When N on O's site in alpha-V2O5 [Pmmn] (site 4e at 0.25 0.57 1.0) is calculated with r2SCAN+rVV10 with HSE06 band edges, the number of unpaired electrons per defect of charge +3 is 0.00 and the number of unpaired electrons per defect of charge +2 is 1.
We ran r2SCAN with HSE06 band edges on Li on Sr's site in Sr5Ge2N6 [C2/c] (site 8f at 0.16 0.41 0.72) (remark: further charges may be stable) and found that its number of unpaired electrons per defect of charge 0 is 1 and its number of unpaired electrons per defect of charge -1 is 0.00.
We ran r2SCAN+rVV10 with HSE06 band edges on Zn-site Fe in orthorhombic CsTbZnSe$_3$ (cesium terbium zinc selenide) [Cmcm] and found that its number of unpaired electrons per defect of charge +1 is 5, its number of unpaired electrons per defect of charge 0 is 4 and its number of unpaired electrons per defect of charge -1 is 3.
We ran r2SCAN with HSE06 band edges on Cl on F's site in AuOF [R-3] and found that its number of unpaired electrons per defect of charge +1 is 1 and its number of unpaired electrons per defect of charge 0 is 0.00.